crystal, symmetry, case, method, remark, result
InCu3Se2, C2/m, -, MACE-MPA-0 (machine-learned potential), -, bulk modulus B_0 31 GPa
C10H14O4Pt, P-1, -, MVS, doubtful, effective mass of electrons 2.63 m0
Ca2LaBiO6, R-3, -, r2SCAN meta-GGA, without LO-TO splitting, highest optical phonon frequency at Γ 620 cm-1
CO2, Pbcn, at 4.5 GPa, DD-r2SCANH, -, calculated bandgap energy 11.62 eV
C8H8I4, P21/c, +3% uniaxial strain along [010], rVV10, -, calculated lowest direct bandgap 2.301 eV
As2TeSeBr2, P1, -, DFT-LDA, -, effective mass of electrons 0.34 m0
vacancy-ordered double perovskite Rb2SeBr6, Fm-3m, -1.2% uniaxial strain along [111], GGA-PBEsol, doubtful, reciprocal of the direction-averaged inverse hole effective mass 0.980 m0
Cd6SnO8, Fm-3m, at 2 GPa, HSE06 hybrid DFT, -, calculated lowest direct bandgap 1.456 eV
TiC, P-6m2, on the lattice of MoC, r2SCAN meta-GGA, -, mean nearest-neighbour (NN) spacing 2.196 Å; average distance from the Ti site to its 6 nearest neighbors 2.196 Å
ordered In0.75Ga0.25N, R-3m, at 5 GPa, optB88-vdW, -, calculated bandgap energy 0.59 eV
Ag4Cu3Al, I4/mmm, -, EAM (force field), -, V/N 15.4 Å³ per atom
Mg6TiS8, Fm-3m, -, r2SCAN+rVV10, -, reciprocal of the direction-averaged inverse hole effective mass 0.655 m0